With r²SCAN, we obtain for Na2LiTaS4 (space group P-42m) (-2% uniaxial strain along [100]) an energy difference ΔE with respect to the unstrained lattice of 1.186 meV/atom and a tension-positive uniaxial stress of -0.536 GPa.
With r²SCAN+D3(BJ), we obtain for MgCdTe2 (space group P-4m2) (+1.5% biaxial strain in the (001) plane) an energy difference ΔE with respect to the unstrained lattice of 1.670 meV/atom and an avg. in-plane stress (+ = tension) of 0.548 GPa.
Calculations on In3Ga3SSe5 (space group Cm) (+1.5% biaxial strain in the (001) plane, other dimensions held) with rVV10 yield an energy difference ΔE with respect to the unstrained lattice of 2.394 meV/atom and an avg. in-plane stress (+ = tension) of 0.877 GPa.
With MACE-MPA-0 (machine-learned potential), we obtain for hcp Cd (space group P63/mmc) (-2.25% uniaxial strain along [11-20]) an energy difference ΔE with respect to the unstrained lattice of 1.758 meV/atom and a tension-positive uniaxial stress of -1.149 GPa.
With PET-MAD-S 1.6 (machine-learned potential), we obtain for Ge₂Si (space group #141) (+2% biaxial strain parallel to (110)) an energy difference ΔE with respect to the unstrained lattice of 6.468 meV/atom and an avg. in-plane stress (+ = tension) of 2.303 GPa.
With PET-OMAD-S (machine-learned potential), we obtain for ordered TiTa₀.₅Nb₀.₅Cu₄ (space group #12) (+2% equibiaxial strain in (010), other strain components zero) an energy difference ΔE with respect to the unstrained lattice of 11.76 meV/atom and an avg. in-plane stress (+ = tension) of 6.897 GPa.
Calculations on rock-salt zirconium(IV) carbide (under uniaxial strain of -2% in the [111] direction) with CHGNet 0.3.0 (machine-learned potential) yield an energy difference ΔE with respect to the unstrained lattice of 4.292 meV/atom and a tension-positive uniaxial stress of -4.515 GPa.
With GGA-PBEsol, we obtain for ordered LiAl₀.₅Ga₀.₅I₄ (space group #5) (under uniaxial strain of -0.75% in the [001] direction) an energy difference ΔE with respect to the unstrained lattice of 0.036 meV/atom and a tension-positive uniaxial stress of -0.041 GPa.
Calculations on ordered Cd₀.₂₅Zn₀.₇₅Se₀.₅Te₀.₅ (space group #8) (+2.4% biaxial strain parallel to (001)) with Stillinger-Weber (force field) yield an energy difference ΔE with respect to the unstrained lattice of 9.528 meV/atom and an avg. in-plane stress (+ = tension) of 2.321 GPa.
With GGA-PBEsol, we obtain for Al₃RhS₆ (space group #148) ([0001] axis strained by +1.6%, remaining dimensions unchanged) an energy difference ΔE with respect to the unstrained lattice of 1.656 meV/atom and a tension-positive uniaxial stress of 1.935 GPa.
With GGA-PBEsol, we obtain for magnesium selenide (MgSe) (space group #136) (+1.6% equibiaxial strain in (100), other strain components zero) an energy difference ΔE with respect to the unstrained lattice of 4.129 meV/atom and an avg. in-plane stress (+ = tension) of 1.528 GPa.
Calculations on Al₂GaYN₄ (space group #25) ([010] axis strained by +3.6%, remaining dimensions unchanged) with GGA-PBEsol yield an energy difference ΔE with respect to the unstrained lattice of 13.44 meV/atom and a tension-positive uniaxial stress of 9.446 GPa.
Calculations on HfZrO4 (space group Cmmm) (+1.5% biaxial strain in the (100) plane) with r²SCAN-L yield an energy difference ΔE with respect to the unstrained lattice of 8.816 meV/atom and an avg. in-plane stress (+ = tension) of 7.802 GPa.
Calculations on bismuth oxysulphide (Bi₂O₂S) (space group #58) ([001] axis strained by +1%, remaining dimensions unchanged) with GGA-PBEsol yield an energy difference ΔE with respect to the unstrained lattice of 0.845 meV/atom and a tension-positive uniaxial stress of 1.537 GPa.
With optB88-vdW, we obtain for SnHgAg₂S₄ (space group #121) (under uniaxial strain of +1% in the [001] direction) an energy difference ΔE with respect to the unstrained lattice of 0.184 meV/atom and a tension-positive uniaxial stress of 0.231 GPa.
Calculations on ordered Ta₀.₅Nb₀.₅As₀.₅P₀.₅ (space group #25) (-3% biaxial strain parallel to (001)) with SevenNet-l3i5 (machine-learned potential) yield an energy difference ΔE with respect to the unstrained lattice of 29.18 meV/atom and an avg. in-plane stress (+ = tension) of -9.007 GPa.